First-principles data

With r2SCAN+rVV10, we obtain for the (11-20) facet of Rh₃Co₄ (R-3m) (thickness t = 3.9 Å) an electron work function of 4.48 eV.
Calculations on HfTi₂Al₂ (P4/mbm) with rVV10 yield a N(E) within ~0.2 eV of E_F of 1.029 states/eV per atom.
With HSE06, we obtain for a Li dopant on an Al site (LiAl) in Nb₄AlC₃ MAX phase (25% Li-doped) a N(E) within ~0.4 eV of E_F of 0.246 states/eV per atom.
Calculations on ScTiIr (Pnma) with PBEsol yield a bulk modulus of 140 GPa.
With HSE06, we obtain for a neutral vacant La site (VLa) (12-fold site) in La₅Ag₂Sb (I4/mcm) (32-atom cell, chemical potentials of the pure elements) (remark: doubtful: it includes the strain energy of another functional's geometry) a ΔE_f of 1.27 eV.
Calculations on a Co dopant on a vanadium site (Co(V)) (next to 6 N) in Zr₄V₂C₃N₃ (P3m1) (substituted fraction x = 1/6) with HSE06 (remark: doubtful) yield a M_tot per cell of 5.615 Bohr magnetons.
Calculations on the (11-20) surface of LaCo2 (P6/mmm) (7.8 Å film) with r²SCAN yield a net magnetization of 0.82 μB per atom.
Calculations on the (110) surface of MnFe3Ni2 (P4mm) (4.0 Å film) with HSE06 yield a calculated electronic band gap of 0.00 eV.
Calculations on GaAl₅ (P-3m1) with PBEsol yield an E_f of 0.00 eV per atom.
With PBEsol, we obtain for PtPd₂In (P4/mmm) a N(E) within ~0.4 eV of E_F of 0.775 states/eV per atom.
Calculations on the (100) surface of RbLiCl2 (P4/nmm) (9.4 Å film) with r²SCAN yield an ionization energy of 6.75 eV.
Calculations on Ag₃VF₈ (C222) with HSE06 yield a N(E) within ~0.4 eV of E_F of 0.095 states/eV per atom.
Calculations on ordered In₀.₅Ga₀.₅As₀.₅Sb₀.₅ (Pmm2) with LDA yield an average volume per atom of 27.7 Å³ per atom.
With HSE06, we obtain for the (11-20) facet of Ba₂AuO₂I (R-3m) (thickness t = 10.8 Å) a calculated lowest direct band-gap energy E_dir of 3.083 eV.
Calculations on the (100) surface of In4GaP5 (I-4) (18.3 Å film) with PBEsol yield an ionization energy of 4.73 eV.
With TM, we obtain for a W dopant on a Ta site (WTa) (next to 6 Al and 6 Ta) in Ta₂Al (I4₁/amd) (substituted fraction x = 1/16) (remark: doubtful: it includes the strain energy of another functional's geometry) a ΔE_sub of 0.65 eV.